Simulation summary

DFT-LDA predicts that a neutral Mn-site vacancy in tetragonal Mn-Rh-Cu compound MnRh5Cu2 (I4/mmm) (32-site supercell) has a near-Fermi-level density of states (DOS, window half-width ≈ 0.4 eV) of 1.236 states/eV per atom, a spin polarisation of the electronic states near the Fermi level of 17.06 %, a total spin magnetic moment of the cell of 5.863 μ_B and a max. atomic spin moment m_s of 2.518 μ_B.

DFT (PBEsol) predicts that the (11-20) surface of trigonal CrTi2MoN4 (chromium titanium molybdenum nitride) (P3m1) (t_film = 5.6 Å) (remark: doubtful: the average over energy may be far from the value at the Fermi level itself, and can even change the other way) has a near-Fermi-level density of states (DOS, window half-width ≈ 0.2 eV) of 0.572 states/eV per atom.

vdW-DF3-opt2 predicts that Ge-site Sn (3-fold site) in monoclinic LaPtGe2 (lanthanum platinum germanide) (P21/m) (substituted fraction x = 1/16) has a near-Fermi-level density of states (DOS, window half-width ≈ 0.4 eV) of 0.396 states/eV per atom.

r2SCAN meta-GGA gives neutral Sn on the Ca site in tetragonal Ca-Co-Sn compound Ca2CoSn8 (P4/mmm) (33-site supercell) a near-Fermi-level density of states (DOS, window half-width ≈ 0.4 eV) of 0.411 states/eV per atom.

HSE06 hybrid DFT predicts that a neutral C-site vacancy (next to 2 Hf, 3 Nb and 1 W) in triclinic HfNb4WC4 (hafnium niobium tungsten carbide) (P-1) (30-site supercell) has a near-Fermi-level density of states (DOS, window half-width ≈ 0.4 eV) of 0.318 states/eV per atom.

DFT (PBEsol) gives orthorhombic IrBiS (iridium bismuth sulfide) (Pca21) a wavenumber of the lowest-lying optical phonon at the Brillouin zone centre (negative if imaginary) of 83.80 cm⁻¹.

HISS predicts that α″-Fe8N(101) surface (t_film = 12.4 Å) has a max. atomic spin moment m_s of 3.183 μ_B.

DFT (PBEsol) gives a neutral Ga-site vacancy (site 3 of 3) in tetragonal Y-Pd-Au-Ga compound Y2PdAu3Ga4 (P-4m2) (30-atom supercell, referenced to the pure elements) an energy of formation of 1.39 eV.

HSE06 hybrid DFT predicts that tetragonal Ti2WSi2 (titanium tungsten silicide) (P4/mbm) (remark: doubtful: it includes the strain energy of another functional's geometry) has an E_f of -0.74 eV atom⁻¹.

SevenNet-l3i5 (machine-learned potential) gives a neutral S vacancy (site 2 of 2) in SrCu2GeS4 (P3221) (24-atom cell, from the pure elements) an energy of formation of 1.77 eV.

DFT-LDA gives Ba4Si2Te5S3 (P1) (remark: doubtful: it includes the strain energy of another functional's geometry) an E_f of -1.29 eV atom⁻¹.

HSE06 hybrid DFT predicts that neutral Mo on the S site (next to 2 Mo and 1 Ti) in a sheet of TiMoReS6 (titanium molybdenum rhenium sulfide) (27-site supercell) (remark: doubtful) has a work function φ of 5.12 eV.

optB88-vdW predicts that Sb-site Bi (site 3 of 3) in monoclinic Mo2Sb3 (molybdenum antimonide) (C2/m) (substituted fraction x = 1/18) (remark: doubtful: the average over energy may be far from the value at the Fermi level itself, and can even change the other way) has a near-Fermi-level density of states (DOS, window half-width ≈ 0.4 eV) of 0.493 states/eV per atom.

optB86b-vdW gives V2TiGa2 (P4/mbm) a near-Fermi-level density of states (DOS, window half-width ≈ 0.4 eV) of 0.879 states/eV per atom.

DFT (PBEsol) gives a neutral Ir-site vacancy (site 3 of 3) in orthorhombic W-Ir-Rh compound WIr2Rh (Amm2) (32-atom supercell, referenced to the pure elements) an energy of formation of 2.93 eV.

r2SCAN meta-GGA gives a neutral Hf-site vacancy in tetragonal Mg-Hf-Pd compound Mg3HfPd4 (P4/mmm) (32-atom supercell, referenced to the pure elements) an energy of formation of 2.04 eV.

DFT (PBEsol) predicts that tetragonal CaMnFeGe2 (calcium manganese iron germanide) (I-4m2) has a near-Fermi-level density of states (DOS, window half-width ≈ 0.2 eV) of 0.560 states/eV per atom, a spin polarisation of the electronic states near the Fermi level of -31.67 % and a max. atomic spin moment m_s of 2.215 μ_B.

HSE06 hybrid DFT predicts that Pb substituting for Al (site 1 of 2) in D022 VAl3 (I4/mmm) (1 in 27) has a substitution energy of 2.61 eV.

DFT (PBEsol) gives hexagonal BaAl4O7 (barium aluminum oxide) (P63/m) a G_Hill of 87.98 GPa, a VRH Young's modulus of 222.9 GPa, an elastic tensor component C11 of 278.7 GPa, an elastic tensor component C12 of 121.4 GPa, an elastic tensor component C13 of 76.95 GPa and an elastic tensor component C33 of 325.1 GPa.

DFT (PBEsol) predicts that P-site Ge (next to 2 Al, 1 Ga and 1 P) in monoclinic GaAlP2 (gallium aluminum phosphide) (C2/m) (substituted fraction x = 1/16) has a substitution energy of 1.45 eV.

BLYP predicts that tetragonal Mg-Sc-Ni compound Mg3ScNi4(110) surface (P4/mmm) (t_film = 10.9 Å) (remark: doubtful: it includes the strain energy of another functional's geometry) has a γ_surf of 1.11 J/m^2.

DFT (PBEsol) gives Ba2Pd6SnP (R-3m) (remark: doubtful: the average over energy may be far from the value at the Fermi level itself, and can even change the other way) a near-Fermi-level density of states (DOS, window half-width ≈ 0.4 eV) of 0.399 states/eV per atom.

SevenNet-0 (machine-learned potential) gives a neutral Ir-site vacancy in rhombohedral La-Ir-Rh-Au compound La8Ir3RhAu3 (R-3m) (30-atom supercell, referenced to the pure elements) an energy of formation of 1.33 eV.

DFT (PBEsol) predicts that a neutral Al-site vacancy (site 1 of 3) in tetragonal InAl3As4 (indium aluminum arsenide) (P-4m2) (32-site supercell) has a calculated largest energy gap near the Fermi level of 0.277 eV and a calculated energy gap between occupied and unoccupied states of 0.000 eV.

HSE06 hybrid DFT predicts that the (110) surface of tetragonal CrRu5Si4 (chromium ruthenium silicide) (P4/mmm) (t_film = 8.2 Å) (remark: not the ground state; doubtful: it includes the strain energy of another functional's geometry) has a γ_surf of 2.11 J/m^2.

r2SCAN meta-GGA predicts that In2Al5P3Sb4 (R3m) has an E_f of -0.32 eV atom⁻¹.

r2SCAN meta-GGA predicts that HfTi3Ta4Cr4 (P2/m) has an E_f of 0.15 eV atom⁻¹.

DFT (PBEsol) gives S-site Mg (site 1 of 3) in triclinic Cu2C3S3 (P-1) (substituted fraction x = 1/12) a near-Fermi-level density of states (DOS, window half-width ≈ 0.4 eV) of 0.150 states/eV per atom.

HSEsol gives Ge6SnTe8 (R-3) a calculated smallest direct gap of 0.445 eV.

DFT (PBEsol) gives In5AlAs4Sb2 (Pm) a cell volume per atom of 29.4 Å³/atom.

DFT (PBEsol) predicts that orthorhombic Ba-Mg-Ag compound Ba6Mg5Ag (Cmmm) has a wavenumber of the lowest-lying optical phonon at the Brillouin zone centre (negative if imaginary) of 24.12 cm⁻¹.

r2SCAN+SOC predicts that tetragonal Sc-Ti-Ir compound Sc3TiIr4 (P4/mmm) (remark: doubtful: it includes the strain energy of another functional's geometry) has an E_f of -1.06 eV atom⁻¹.